VTa₂NbC₄ in R3m, #160, (112̄0) surface, slab thickness = 6.2 Å by r2SCAN+SOC -> WF 4.1 eV
LaRh6Ge4 in P-6m2, Si substituting for Ge (9-fold site), 12.5% Si by PBEsol+SOC -> electronic density of states near the Fermi level (within about 0.4 eV) 0.406 states/eV per atom
Ti₄Mo₂CoNi in I4/mmm, #139 by DFT (PBEsol) -> isotropic aggregate VP 5.859 km/s, transverse sound velocity vt of the polycrystalline aggregate 2.688 km/s, Debye temperature ΘD from the average sound velocity 373.1 K
Cu₃PS₄ in Pmn2₁, #31, iodine substitutional on sulfur (site 2 of 3), I doping level: 12.5% by HSE06 hybrid DFT -> theoretical largest energy gap near the Fermi level 0.685 eV, theoretical HOMO-LUMO gap 0.000 eV
PuCo₂ in Fd3̄m, #227, ruthenium substitutional on cobalt, 1 out of 16 by DFT (PBEsol) (remark: doubtful) -> unit-cell edge length a 6.952 Å, ⟨d⟩ from the doped site to its 6 NNs 2.529 Å, relative variation of the volume per atom 1.293 %
PtCu₃Zn in C2/m, #12 by r2SCAN meta-GGA -> unit-cell edge length a 8.227 Å, length of lattice vector b 3.730 Å, unit cell dimension c 8.307 Å, calculated density 11.76 g/cm³, average nearest-neighbor distance ⟨dNN⟩ 2.563 Å, conventional unit cell angle β 90.21 degrees
Pt₇Au₂ in P3̄1m, #162 by PET-OMAD-S (machine-learned potential) -> average volume per atom 15 A^3/atom
Hf₂PdSi₂ in C2/m, #12, (0 1 0) surface, slab thickness = 7.8 Å by DFT (PBEsol) -> electronic density of states near the Fermi level (within about 0.2 eV) 0.677 states/eV per atom
Nb₃S₄ in P6₃/m, #176 by HSE12s -> electronic density of states near the Fermi level (within about 0.4 eV) 0.311 states/eV per atom
D019 Fe₃Ge in P6₃/mmc, #194, lead substitutional on germanium, Pb doping level: 16.7% by HSE06 hybrid DFT (remark: doubtful: the cells may be in different spin or electronic states, so their differences needn't come from the stated change) -> electronic density of states near the Fermi level (within about 0.4 eV) 0.342 states/eV per atom, spin polarization near the Fermi level -31.08 %, total magnetic moment per cell 52.6 μ_B, maximum spin magnetic moment on a single atom 3.108 μ_B
BaCoSe₂O₈ in R3̄, #148, neutral fluorine interstitial, relative to the pure elements, supercell of 36 atoms by DFT (PBEsol) -> defect formation enthalpy ΔHf -0.6 eV
PtAu8Ag6 in R-3, (0001) surface, 11.6 Å film by DFT (PBEsol) -> E_surf 1.1 J m-2
Hf₃NbN₄ in R3̄m, #166, (112̄0) surface, slab thickness = 4.7 Å by optPBE-vdW -> electronic density of states near the Fermi level (within about 0.2 eV) 0.738 states/eV per atom
CaAlAsO in P6₃mc, #186 by SevenNet-l3i5 (machine-learned potential) -> average volume per atom 19 A^3/atom
Sr6Rh2Ag in P-31m by DFT (PBEsol) -> bulk modulus B 23 GPa
La₂Pt₈P in Cm, #8 by HSE06 hybrid DFT -> electronic density of states near the Fermi level (within about 0.4 eV) 0.353 states/eV per atom
Y₃Sn₇ in Cmmm, #65, neutral tin vacancy defect (site 3 of 4), 30-atom cell, Y-rich growth conditions by r2SCAN+D3(BJ)-ATM -> defect formation enthalpy ΔHf 0.0 eV
K2NiF4-type Ca2SiO4 in I4/mmm, Er substituting for Ca, 1 in 10 by DFT (PBEsol) -> unit-cell edge length a 3.567 Å, unit cell dimension c 11.60 Å, ⟨d⟩ from the doped site to its 9 NNs 2.475 Å, relative variation of the volume per atom 0.231 %
Pd4In3Al in R3, Cd substituting for In, 1 in 12 by DFT (PBEsol) (remark: doubtful) -> substitutional energy 0.5 eV
SrCa₃MgIn₃ in R3m, #160 by DFT (PBEsol) -> electronic density of states near the Fermi level (within about 0.4 eV) 0.545 states/eV per atom, modulus of rigidity (Hill average) 20.81 GPa, Young's modulus (Voigt–Reuss–Hill average) 51.83 GPa, maximum phonon frequency at Γ (simulation cell) 193.9 cm^-1, mixing energy relative to Sr₄MgIn₃ and Ca₄MgIn₃ in the R3̄m structure 5.331 meV atom⁻¹, Poisson's ratio (Voigt–Reuss–Hill average) 0.245
Rb4Hg2O in C2/m by HSE06 hybrid DFT -> theoretical VBM–CBM gap 0.0 eV
SrCu2Se2 in P-3m1, (11-20) surface, 8.2 Å film by HISS+SOC -> VBM depth below vacuum 4.6 eV
MoRh₄Pt₄ in I4/mmm, #139, (1 0 0) surface, slab thickness = 4.1 Å by MS-B86bl (remark: doubtful: it includes the strain energy of another functional's geometry) -> E_surf 2.5 J m-2
CoTeI, two-dimensional (2D) nanosheet by HSE06 hybrid DFT -> theoretical largest energy gap near the Fermi level 1.553 eV, theoretical HOMO-LUMO gap 1.553 eV
AcMoGeO₆ in P312, #149 by DFT (PBEsol) -> electronic density of states near the Fermi level (within about 0.4 eV) 0.387 states/eV per atom, spin polarization near the Fermi level 44.58 %, maximum spin magnetic moment on a single atom 0.670 μ_B
CaYPd₅Si₂ in P4/mmm, #123, lanthanum substitutional on yttrium, 1 out of 4 by rev-vdW-DF2 (remark: doubtful: it includes the strain energy of another functional's geometry) -> substitutional energy 0.2 eV
PtAu₄Ag₄ in I4/mmm, #139, (0 0 1) surface, slab thickness = 4.1 Å by DFT (PBEsol) -> E_surf 1.3 J m-2
Tl2Se5, (010) film, about 12 Å thick, with Te for the outermost Se by DFT (PBEsol) -> average nearest-neighbor distance ⟨dNN⟩ 2.702 Å, height difference Δz between the highest and lowest atoms 12.63 Å, nearest-neighbour separation between a substitutional atom and the host film 2.708 Å
TiRuRhZn, film with its surfaces parallel to the (110) planes, thickness ~9 Å, Co replacing the outermost Rh atoms by r2SCAN meta-GGA -> electronic density of states near the Fermi level (within about 0.2 eV) 0.701 states/eV per atom
Sc₂Al₃Si₂ in C2/m, #12 by DFT (PBEsol) -> bulk modulus B 101 GPa
B₇N₄P₃ in Cm, #8, two-dimensional (2D) nanosheet, 1 ML by HISS -> electron affinity χ 2.6 eV
NbWSi₃C₅ in P3m1, #156, neutral silicon vacancy defect (site 3 of 3), relative to the pure elements, supercell of 40 atoms by HSE06 hybrid DFT (remark: doubtful: it includes the strain energy of another functional's geometry) -> defect formation enthalpy ΔHf 6.4 eV